[r2SCAN meta-GGA] Nb₂Fe₂Lu₂Sr₃As₂N₆S (space group #107): density = 6.59 g/cc, E_hull (compound itself excluded from the hull) = 104 meV atom⁻¹, E_coh = 5.38 eV per atom, density of states at the Fermi energy = 0.07 per eV per atom
[HSE06 hybrid DFT] AlGaMnTe₃Se (space group #3): computed minimum direct band gap = 2.12 eV